Simulation summary

When rhombohedral Co₃AgCu₃ in No. 160 is calculated with PET-OMat-S (machine-learned potential), the formation energy is 0.1 eV/atom. When orthorhombic Pd₃Ag₂Sn in No. 65 is calculated with optB86b-vdW (remark: doubtful: it includes the strain energy of another functional's geometry), the formation energy is -0.3 eV/atom. When monoclinic TlHfS₂F in No. 11 is calculated with r²SCAN+SOC (remark: doubtful: it includes the strain energy of another functional's geometry), the formation energy is -2.0 eV/atom. We ran PBEsol on monoclinic CsBr₂ in No. 12 and found that its formation energy is -1.4 eV/atom.